Calculated properties

When Rb3Te6U2Y (C2/m, no. 12) is calculated with r²SCAN+rVV10, the hole effective mass along a is 5.0 m_0 and the hole mass along the b-axis is 5.1 m_0. We ran r2SCAN on Cl3Nd3O6U (P6_3/m, no. 176) and found that its basal-plane hole effective mass is 1.4 m_0 and its hole eff. mass (c direction) is 1.2 m_0. When Cl4MgRb2 (I4/mmm, no. 139) is calculated with r²SCAN+rVV10, the basal-plane hole effective mass is 5.5 m_0 and the hole eff. mass (c direction) is 3.4 m_0. When AmO12P4Tl2 (I-4, no. 82) is calculated with r2SCAN, the hole eff. mass (c direction) is 50 m_0. We ran r2SCAN on Al3F12KRb2 (R-3m, no. 166) and found that its basal-plane hole effective mass is 17 m_0 and its hole eff. mass (c direction) is 23 m_0. We ran r²SCAN+rVV10 on Na2NbSe4Tl (Fmm2, no. 42) and found that its hole eff. mass (c direction) is 0.79 m_0, its hole effective mass along a is 0.83 m_0 and its hole mass along the b-axis is 1.2 m_0. When Sr4NpN5 (I4) is calculated with r2SCAN, the basal-plane hole effective mass is 1.6 m_0 and the hole eff. mass (c direction) is 3.9 m_0. We ran r²SCAN+U+rVV10 on Cu2FeI4 (I-42m, no. 121) and found that its basal-plane hole effective mass is 2.2 m_0 and its hole eff. mass (c direction) is 2.4 m_0. When KHC4O4F2 (Pbcm, no. 57) is calculated with r²SCAN+rVV10, the hole mass along the b-axis is 3.2 m_0, the hole effective mass along a is 15 m_0 and the hole eff. mass (c direction) is 22 m_0. We ran r2SCAN on AuLi2NpO6 (C2/m, no. 12) and found that its hole mass along the b-axis is 1.3 m_0, its m_h at 14° to [001] is 1.6 m_0 and its effective mass of holes at 14° to the bc-plane normal is 3.1 m_0. When BaZr4(AsO4)6 (R-3) is calculated with r2SCAN, the basal-plane hole effective mass is 30 m_0 and the hole eff. mass (c direction) is 22 m_0. We ran r2SCAN on Cu3DyS3 (R-3, no. 148) and found that its basal-plane hole effective mass is 0.52 m_0 and its hole eff. mass (c direction) is 1.4 m_0. We ran r²SCAN+rVV10 on Br2Ca2CuO2 (I4/mmm, no. 139) and found that its basal-plane hole effective mass is 0.39 m_0. When O12P3SnTa (R3c, no. 161) is calculated with r2SCAN, the basal-plane hole effective mass is 4.4 m_0 and the hole eff. mass (c direction) is 7.2 m_0. When F6InV (R-3, no. 148) is calculated with r²SCAN+U, the basal-plane hole effective mass is 16 m_0 and the hole eff. mass (c direction) is 37 m_0. We ran r²SCAN+rVV10 on BiBr6Li2Na (R3, no. 146) and found that its basal-plane hole effective mass is 2.0 m_0 and its hole eff. mass (c direction) is 2.3 m_0.